Computed values

r²SCAN gives Br_Te (site 2 of 5) in Mo₃WSe₃Te₅ (P1, no. 1) (1 in every 10 substituted) a total magnetic moment per cell of 1 Bohr magnetons and a largest local spin magnetic moment μ_spin of 0.331 Bohr magnetons.
r²SCAN+D3(BJ)-ATM gives Ir_Ga in ZnGaInO₄ (R3m, no. 160) (1 in every 4 substituted) a total magnetic moment per cell of 2 Bohr magnetons.
PBEsol gives Mn_Ga (site 1 of 2) in alpha′-Ga₂S₃ (Cc, no. 9) (1 in every 24 substituted) a total magnetic moment per cell of 4 Bohr magnetons and a largest local spin magnetic moment μ_spin of 3.449 Bohr magnetons.
r²SCAN predicts that neutral V_Ra in Sr₂RaF₆ (I4/mmm, no. 139) (36 atoms per supercell) has a total magnetic moment per cell of 2 Bohr magnetons and a largest local spin magnetic moment μ_spin of 0.186 Bohr magnetons.